r²SCAN+U ΔSCF, scaled to measurement run on SrY3Si8CN13 in P3, No. 143 finished: predicted lowest Ce³⁺ 4f → 5d excitation energy = 2.27 eV
DFT-r2SCAN run on cubic barium fluoride in Fm-3m, No. 225 finished: formation energy from the elements = -4.2 eV atom⁻¹ [measured: formation enthalpy -4.149 eV/atom (fluorite type, 298 K)]
DFT-HSE06 run on YAsO3 in Pnma finished: computed band-gap energy = 3.8 eV
r²SCAN+U run on PbSb2O6-type nickel antimonate, (0001) surface plane, on: cation finished: H2O adsorption energy (ΔE_ads) at a cationic metal or metalloid center = -1.28 eV, NH3 adsorption energy (ΔE_ads) at a cationic metal or metalloid center = -1.59 eV, cation-site adsorption energy of H2O relative to that of NH3 = 0.31 eV